Task: estimate the r2SCAN+SOC result for Ga substituting for Ge in Mg2Rh5B2Ge in P4/mbm (1 in 4).
Answer: density of states within about 0.4 eV of the Fermi level 0.222 states/eV per atom

Q: What does HSE06 give for a neutral Al vacancy (VAl) (site 4 of 4) in InAl2As3 in P3m1, trigonal (36-atom host supercell)?
A: The calculated gap between filled and empty levels is 0.000 eV and the largest spin moment on one atom is 0.091 μB.

Q: What does SG4 give for the Nb5Cu (110) surface in P4/mmm, tetragonal (9.3-Å-thick slab) (remark: doubtful: it includes the strain energy of another functional's geometry)?
A: The surface energy is 2.43 J/m².

Q: What does PBEsol give for Te-site I (ITe) (next to 6 Pb) in Pb3SnSe2Te2 in R3m, rhombohedral (1 in every 8 substituted)?
A: The substitution energy is -0.07 eV.